Computed values

r2SCAN gives Ca2Pd4ZnSb3 [P-4m2] a resistivity–mean free path product along the worst axis of 24.4 ×10⁻¹⁶ Ω m².
r2SCAN predicts that HfZrNi [Ima2] has a resistivity–mean free path product along the worst axis of 21.8 ×10⁻¹⁶ Ω m².
r2SCAN predicts that La$_8$Co$_3$Ir$_2$ [C2/m] has a resistivity–mean free path product along the worst axis of 30.4 ×10⁻¹⁶ Ω m².
r2SCAN predicts that Sr$_2$Ca$_2$Pd$_3$ [C2/m] has a resistivity–mean free path product along the worst axis of 35.8 ×10⁻¹⁶ Ω m².
r2SCAN gives Pt$_2$TlSn [Pmmn] a resistivity–mean free path product along the worst axis of 20.2 ×10⁻¹⁶ Ω m².
r²SCAN+rVV10 gives La$_4$NSe$_2$S [P2/m] a resistivity–mean free path product along the worst axis of 35.9 ×10⁻¹⁶ Ω m².
r2SCAN gives TiPd$_3$Au [P-1] a resistivity–mean free path product along the worst axis of 27.4 ×10⁻¹⁶ Ω m².
r2SCAN predicts that Fe$_6$NiP$_4$ [P-6m2] has a resistivity–mean free path product along the worst axis of 45.8 ×10⁻¹⁶ Ω m².
r2SCAN gives V$_3$W$_3$Al [P-1] a resistivity–mean free path product along the worst axis of 20.5 ×10⁻¹⁶ Ω m².
r2SCAN gives Hf$_3$CP$_2$ [P-3m1] a resistivity–mean free path product along the worst axis of 15.7 ×10⁻¹⁶ Ω m².
r2SCAN predicts that Rh$_4$IrPt$_4$ [I4/mmm] has a resistivity–mean free path product along the worst axis of 4.31 ×10⁻¹⁶ Ω m².
r2SCAN gives ScHfZr$_4$Si$_4$ [P4/m] a resistivity–mean free path product along the worst axis of 25.5 ×10⁻¹⁶ Ω m² and a spin polarization of the current of 21 %.
r2SCAN predicts that Sc$_2$Rh$_3$Pd$_3$ [Pmmm] has a resistivity–mean free path product along the worst axis of 15.3 ×10⁻¹⁶ Ω m².
r2SCAN predicts that LaFeIrGe2 [I-4m2] has a resistivity–mean free path product along the worst axis of 46.2 ×10⁻¹⁶ Ω m².
r2SCAN gives LaAgGa$_3$ [I-4m2] a resistivity–mean free path product along the worst axis of 21.2 ×10⁻¹⁶ Ω m².
r2SCAN gives Zr$_2$Pd$_5$Pt [Pbam] a resistivity–mean free path product along the worst axis of 44.0 ×10⁻¹⁶ Ω m².